compound & symmetry & method & average volume per atom [A^3/atom] \\
\hline
MgPb & R$\bar{3}$m & PBE & 27 \\
NbZrN$_{2}$ & P$\bar{6}$m2 & PBEsol & 11 \\
Cd$_{2}$Zn$_{2}$S$_{3}$Te & Pm & PBEsol & 24 \\
InGaAlP$_{3}$ & Imm2 & PBE & 23 \\